Sr16Cu8O23 (No. 2) / DFT (r2SCAN) / elastic constant (C44) 62.1 GPa / elastic constant (C55) 57.6 GPa / elastic constant (C66) 60.1 GPa / elastic constant (C14) 8.8 GPa / elastic constant (C15) 15.1 GPa / elastic constant (C16) -9.1 GPa